Calculated properties

Task: estimate the r²SCAN result for the (001) surface of AcAl2 intermetallic (space group Imma, #74).
Answer: workfunction 2.5 eV